First-principles data

tetragonal Fe3Co2Ni (1 1 0) in P4/mmm, #123 (4.1 Å thick layer) was studied in DFT (PBE) (remark: doubtful), where its spin polarisation near the Fermi level equals -52.70 %. Within DFT-LDA, cubic TiCo2Mn (1 1 0) in Fm-3m, #225 (6.0 Å thick layer) (remark: doubtful) is found to have a spin polarisation near the Fermi level of 16.25 %. Within DFT (PBE), the (1 0 0) facet of tetragonal iron(II) chloride (FeCl2) in P4_2/mnm, #136 (14.9 Å thick layer) (remark: not the ground state) is found to have a spin polarisation near the Fermi level of -100 % and a largest spin moment on one atom of 3.458 μB. The (1 0 1) facet of tetragonal cerium oxytelluride (Ce2O2Te) in I4/mmm, #139 (3.9 Å thick layer) was studied in DFT (PBE), where its spin polarisation near the Fermi level equals 99.83 % and its largest spin moment on one atom equals 0.888 μB. The (001) surface of Fe2Co3 in I4/mmm (7.1 Å film) was studied in DFT (PBE), where its spin polarisation near the Fermi level equals -53.29 % and its largest spin moment on one atom equals 2.606 μB. Within DFT (r2SCAN), cubic FeMn (1 1 0) in Pm-3m, #221 (5.9 Å thick layer) is found to have a spin polarisation near the Fermi level of -49.89 %. An In_{Cr} center in rutile chromium(IV) oxide in P4_2/mnm, #136 (1 of 8 replaced) was studied in DFT (PBEsol) (remark: doubtful: the average over energy may be far from the value at the Fermi level itself, and can even change the other way), where its spin polarisation near the Fermi level equals 96.18 %. trigonal CrFeS2 in P-3m1, #164 was studied in DFT (PBE) (remark: doubtful: the average over energy may be far from the value at the Fermi level itself, and can even change the other way), where its spin polarisation near the Fermi level equals -67.81 %. Within DFT (PBE), a (110)-cut slab of NiFe (approximately 9 Å thick, {100} in cubic notation, with aluminum replacing the outermost iron) (remark: doubtful) is found to have a spin polarisation near the Fermi level of -37.33 %. orthorhombic SrEuSi2Ge2 in Imm2, #44 was studied in DFT (PBEsol), where its spin polarisation near the Fermi level equals 74.59 %, its largest spin moment on one atom equals 6.496 μB and its energy of mixing from SrEuGe4 and SrEuSi4 in the I-4m2 structure equals 16.43 meV/atom. Within DFT-LDA, the (10-10) surface of NiAs-type CrSb in P63/mmc (10.4 Å film) (remark: doubtful: a reported test of magnetic order or of stability may not show what is said of it) is found to have a spin polarisation near the Fermi level of 43.12 %. rhombohedral PtPd2Ni in R3m, #160 was studied in DFT (PBEsol), where its spin polarisation near the Fermi level equals -26.83 % and its largest spin moment on one atom equals 0.799 μB.